Calculated properties

Calculations on H loss from hfac* to give CF3C(O)CC(CF3)O* and H* on the (100) surface of rhodium (hfac: hexafluoroacetylacetonate) with harmonic transition-state theory on optB88-vdW//rev-vdW-DF2 (remark: the same calculation in rev-vdW-DF2 missed its lab check on barriers) yield a log10 of the forward rate constant in s⁻¹ at 200 °C of 7.4, a log10 of the forward rate constant in s⁻¹ at 300 °C of 8.4, a log10 of the forward rate constant in s⁻¹ at 400 °C of 9.1 and a log10(k_rev/s⁻¹) at 300 °C, per site at unit coverages of 5.2.
Calculations on the gas-phase oxidative-addition TS for RuCl4 + H2O → RuH(OH)Cl4 (triplet pathway) with ωB97X-D3(BJ) (remark: spin-contaminated) yield an absolute value of the imaginary frequency of 430 1/cm, a bond length d_Cl–O of the additional bond between the two reacting species of 2.52 Å, a Mayer bond order of the additional Cl–O bond between the two reactants of 0.19, a net charge of the first reactant fragment from Hirshfeld population analysis of 0.03 e and a sum of atomic spin populations over the first reactant of 2.39.
With r2SCAN ΔSCF, we obtain for a metal with a share of the trapped electrons at an O vacancy holding one H (charge -1; with two electrons trapped on metals) in amorphous oxide with a metal composition of In:Ga:Zn = 2:1:2 (remark: not checked against measurements; a learned potential made the glass; most sites may ionize in a larger cell; some sites include a lasting rearrangement of the glass; most sites are probably less stable than at charge +1) a 1σ width of the Zn 2p core-level shift (CLS) distribution for the 5 sites where that species is Zn of 0.40 eV.
Calculations on the rearranged defect that replaces one Zr with B in ZrSi2 (Cmcm) with RPBE (remark: not checked against measurements) yield a ΔE_f relative to the most stable B site (Zr-rich limit set by E_f = 0 for a native defect) of 4.31 eV, a ΔE_f relative to the most stable B site (Si-rich limit set by E_f = 0 for a native defect) of 0.00 eV and a relative formation energy of B (most stable site = 0) at chemical potentials midway between the two limits of 2.09 eV.
With r2SCAN molecular dynamics, we obtain for the recoil ejection of Zn from the surface of reconstructed amorphous InGaZnO4 with OH, then OH replaced by Cl at 3.4 per nm² (kick along the outward normal to the Zn atom, which has 3 Zn-O and 1 Zn-Cl bonds to the surface and lies 1.79 Å below the highest atom, 1.16 nm² cell at 0 K, one trajectory after a recoil of 14.59 eV, the departing fragment being the kicked atoms with any ligands that hung on them, less any that have broken away) (remark: a learned potential made the glass) a vertical rise of the escaping fragment at 192.41 fs of 6.52 Å.
With r2SCAN on HSE06 geometries, we obtain for a pair made of gallium-site zinc and gallium-site zinc in zinc-blende gallium(III) phosphide (charge -1, spin 1/2, about C2v symmetry, nucleus: P with 2 Ga at 2.32 Å and 2 Zn at 2.39 Å, with the most spin) (remark: probably depends on the cell's size) a site spin magnetisation (Voronoi-cell integration) of 0.182 electrons.
With harmonic transition-state theory on optB88-vdW//rev-vdW-DF2, we obtain for the dissociation of adsorbed SiH2Cl2 into adsorbed SiH2Cl and adsorbed Cl on the Si-terminated (011) surface of IrSi (b < a < c setting) precovered with 5.1 F per nm² (slab area 1.57 × 10⁻¹⁴ cm² per cell) (remark: the same calculation in rev-vdW-DF2 missed its lab check on clean surfaces' barriers; any barrier to entering the layer is left out; only an estimate, as no saddle converged) a log10 γ (reaction probability per gas-phase collision with the surface, no blocking by the layer, 300 °C) of -5.1.
With LAK on r2SCAN geometries, we obtain for an O atom (bonded to 1 In and 2 Ga; 2.72 Å from the defect) at an O vacancy holding one H (charge -1; as H on metal; the missing O was bonded to 2 In and 1 Ga; nearest metals Ga at 1.7 Å, In at 1.8 Å, In at 2.2 Å, Ga at 3.1 Å and Ga at 3.4 Å) in amorphous oxide with a metal composition of In:Ga:Zn = 3:2:1 (remark: such values missed their lab check; a learned potential made the glass; it may ionize in a larger cell; metals trap two of the electrons, and in HSE06 such forms are almost never as stable as charge +1) a C_Q(¹⁷O) of 5.23 MHz.
With ωB97X-D3(BJ), we obtain for an intermediate of the gas-phase ligand exchange Ru(acac)2(CO)2 + BH3 → RuH(acac)(CO)2 + BH2OC(CH3)(CHC(CH3)(O)) (singlet, with both the old and the new bonds; acac: acetylacetonate) a distance between the Ru and O atoms whose bond is broken in the reaction of 2.09 Å, a Ru-O Mayer bond order (bond broken by the reaction) of 0.35, a distance between the B and H atoms whose bond is broken in the reaction of 1.34 Å, a B-H Mayer bond order (bond broken by the reaction) of 0.48, a Ru–H separation for the bond created by the reaction of 1.67 Å and a MBO of the Ru–H bond that forms in the reaction of 0.47.
With r2SCAN+rVV10, we obtain for a surface Zn atom (bonded to 3 O, and to N of the adsorbate; 1.1 Å below the adsorbate-free surface's top heavy atom) beside the adsorbed product of the step O-Sn(iPr)(NMe2)2* + H2O → O-Sn(iPr)(NMe2)(OH)* + HNMe2 (earlier: Sn(iPr)(NMe2)3 binds at O-H and loses NMe2 as HNMe2) on hydroxylated wurtzite ZnO(0001) (5.6 bridging OH/nm²) (surface coverage 0.92 nm⁻²) (remark: the slab has an unscreened polarization field; the product may have lower forms) a shortest Zn–O bond length of 1.98 Å, a maximum Zn–O bond length of 2.04 Å and a Zn(surface)-N(adsorbate) bond distance of 2.05 Å.
With PBEsol on HSE06 geometries, we obtain for Ag on C's site in C (Fd-3m) (charge 0, spin 3/2, about Td symmetry, nucleus: Ag with 12 C at 1.90 to 2.58 Å, part of the defect and with the most spin) a site spin magnetisation (Voronoi-cell integration) of 0.531 electrons.
With HSE06 ΔSCF on r2SCAN+rVV10 geometries, we obtain for a Cl atom (in Cl3Mo; bonded to Mo, and to Si of the surface; one of 2 alike) of reacted MoCl5 (split into Cl3Mo (on Si) and 2 × Cl (on Si)) on adsorbate-free Si(100) with buckled Si-Si dimers in a p(2×2) arrangement (surface coverage 0.85 nm⁻²) (remark: its lab check passed, but had no case like this; other products may be lower) a Cl 2p3/2 core-level binding energy (CLBE, from the surface's pre-adsorption vacuum level, aligned to one measured peak) of 203.98 eV.